* polar Pca2₁ phase of ZrO2 with 3.12 cat.% Si and 3.12 cat.% Ce, fully relaxed, one Zr30SiCeO64 SQS, lowest unconstrained polarization switching pathway found for 32 f.u.: r2SCAN+rVV10 volume per cation site (at the transition state) 34.14 Å³, calculated band gap (at the transition state) 2.4 eV
* reaction Al(C2H5)3* + ZrCpCl3* → Al(C2H5)3Cl* + ZrCpCl2* on Al-terminated D023-ZrAl3(110): rev-vdW-DF2 (remark: this method missed its lab check) activation barrier from the separately adsorbed reactants 0.78 eV
* an O vacancy with added 2 H near the interface of amorphous Al2O3 on amorphous SiO2, 0.5 Å into the amorphous SiO2 from interface 1: HSE06 hybrid DFT (remark: one site in one model; includes a wider rearrangement of the stack; not checked against measurements) passivation reaction energy (negative if exothermic) exchanging atoms with H2 molecules (Fermi level at mid-gap of amorphous Al2O3) -0.56 eV
* intermediate of Ge-Si bond cleavage by water with NH3 as assisting agent in the SiGe cluster model GeH(SiH3)2-SiH3, aqueous phase, 3 further explicit waters, etchant at 1 mol/L, direct path with no adduct; at this point: with the bond broken and a new group on the center: B3LYP-D4/C-PCM Ge-Si distance (bond to the leaving group) 4.144 Å, Ge-O distance (new bond) 1.848 Å, angle between the new bond and the bond to the leaving group 50 degrees